Formula; Space group; Case; Functional; Remark; Formation energy [eV]
aluminum gallium nitride AlGaN2; #115; neutral gallium vacancy (V(Ga)), 32-atom supercell, referenced to the pure elements; r²SCAN; doubtful: the cell, or its vacuum, may be too small for this result; 7.13
hafnium zirconium nitride HfZr2N3; #11; neutral nitrogen vacancy (V(N)) (next to 2 Hf and 4 Zr), 24-atom supercell, referenced to the pure elements; r²SCAN; doubtful: it includes the strain energy of another functional's geometry; 3.72
Sn3Ge5; Amm2; neutral Cu interstitial, 32-atom cell, Ge-rich; RPBE; doubtful: it includes the strain energy of another functional's geometry; 1.70
NbMoSSe3; #156; neutral molybdenum-on-selenium antisite defect (Mo(Se)) (site 1 of 3), 24-atom supercell, referenced to the pure elements; PET-OMat-S (machine-learned potential); doubtful: it includes the strain energy of another functional's geometry; 4.02
TaNbS2F4; #123; neutral tantalum self-interstitial (Ta(i)), 32-atom supercell, referenced to the pure elements; LDA; doubtful: it includes the strain energy of another functional's geometry; 1.61
hcp Mg; -; neutral hydrogen interstitial defect (H(i)), 36-atom supercell, referenced to the pure elements; r²SCAN; -; 0.10
In3AlO6; R3; neutral O vacancy (site 1 of 2), 40-atom cell, from the pure elements; GGA-PBE; -; 3.51
InAl2Sb3; P1; neutral Al-on-In antisite (site 2 of 2), 24-atom cell, from the pure elements; r²SCAN; -; -0.05